HfN4TiZr2 in P3m1, neutral missing N atom (next to 3 Hf and 3 Zr), 32-atom cell / HSE03 / N(E) within ~0.4 eV of E_F 0.291 states/eV per atom
In8GaSn6 in R-3 / HSEsol / N(E) within ~0.4 eV of E_F 0.395 states/eV per atom
La5AuSn2 in Pbam / HSEsol / N(E) within ~0.4 eV of E_F 0.667 states/eV per atom
Ag6O8Te in R-3, neutral missing Ag atom, 30-atom cell / PBEsol / N(E) within ~0.4 eV of E_F 0.382 states/eV per atom
V6SnGe in Pm-3 / WC / N(E) within ~0.4 eV of E_F 1.344 states/eV per atom
Cu4Ge3SnY2 in C222, Pt substitutional on Cu (site 3 of 3), 1 in 12 / N12 / N(E) within ~0.4 eV of E_F 0.328 states/eV per atom
Fe7Ni in R-3m, neutral missing Fe atom (site 3 of 4), 32-atom cell / r2SCAN+rVV10 / N(E) within ~0.4 eV of E_F 0.583 states/eV per atom / spin polarization ratio near the Fermi energy -55.31 % / total magnetic moment per cell 76.69 μ_B / highest spin moment of any atom 2.999 μ_B
C2Ge3Si11 in P1, neutral missing Si atom (site 9 of 11), 32-atom cell / HSEsol / N(E) within ~0.4 eV of E_F 0.109 states/eV per atom